* h-BN in P63/mmc, Mg on B's site next to N on B's site, at the measured lattice, charge +2, spin 1/2, about C1 symmetry, nucleus: B with 3 N at 1.43 to 1.44 Å, 1.43 Å from the atom with the most spin: DFT-HSE06 (remark: in a test radical the isotropic part was over 25% off the all-electron value) principal ¹¹B hyperfine coupling constant of smallest magnitude -11.6 MHz, intermediate-magnitude principal value of the ¹¹B hyperfine tensor -21.8 MHz, principal ¹¹B hyperfine coupling constant with the largest absolute value -25.2 MHz, core contribution to A_iso(¹¹B) 1.34 MHz